Calculated properties

Task: estimate the B3PW91 result for PdCaO$_{3}$ (P6$_{3}$22).
Answer: calculated energy gap 3.76 eV